First-principles data

Formula; Symmetry; Method; Mean interband ε2 from 800 to 2500 nm
tetragonal LaAcSn6; P4/mmm; r2SCAN; 43
tetragonal Y2ScGe2; P4/mbm; r2SCAN; 18
NiRu2Ir3; P21/m; r2SCAN; 123
monoclinic NiPdSe3; P21/m; r2SCAN; 26
tetragonal YIr4Sn6; I-42m; r2SCAN; 14
Mg2Zr2Zn15; R-3m; r2SCAN; 39
tetragonal Sc2ZrGaN; P4/mmm; r2SCAN; 8.8
Ni4PtSn; P6/mmm; r2SCAN; 42
La3Pd2Sn3; Cmcm; r2SCAN; 27
ZrCrAl5; P4/mmm; r2SCAN; 20
tetragonal Ti4Fe3Cu; P4/mmm; r2SCAN; 29
orthorhombic Au3Zn2; Fdd2; r2SCAN; 38